Calculated properties

Formula  Case  Theory  Remark  IR intensity per cell from the dynamic dipole normal to the surface [km/mol]
α-cristobalite SiO<sub>2</sub>(101) slab bearing 4.9 single silanols (≡Si-OH) per square nanometer of surface  band of the bend of CH bonded to two C and Hf (mixed with the C-C stretch of CH bonded to two C and Hf; the highest in wavenumber of 6 such; 2 modes per cell) at the reacting site after the step O-H* + HfCp(NMe2)3 → O-Hf(C5H5)(NMe2)2* + HNMe2, 1.6 nm² surface cell  PBEsol  not checked against measurements; the product may have lower forms  2.1
otherwise H-terminated Si(001)-2×1  band of the Si-Si stretch of SiH3 bonded to Si (mixed with the motion of the slab's own bonds; one mode per cell) at the reacting site after the step Si2H6(g) → SiH3* + SiH3* (at the two atoms of one dimer (bare Si and bare Ge)), 2.4 nm² surface cell  r2SCAN+rVV10  not checked against measurements; this method's intensities are noisy on Si and Ge, and weak ones by twofold or more; the product may have lower forms  0.0